{"formula": "SmPdZn", "sg": "#189", "case": "(20-21) surface", "xc": "DFT (r2SCAN)", "surface formation energy [J/m2]": 1.17}
{"formula": "WC-type zirconium monotelluride", "case": "(21-31) surface", "xc": "r2SCAN+rVV10", "surface formation energy [J/m2]": 1.19}